HoMn<sub>6</sub>Sn<sub>6</sub> (space group P6/mmm, hexagonal) was studied in r²SCAN, where its maximum atomic-sphere spin moment excluding 4f moments equals 3.64 μ_B and its ΔE (lowest non-altermagnetic order minus lowest altermagnetic order) equals -82 meV per magnetic atom.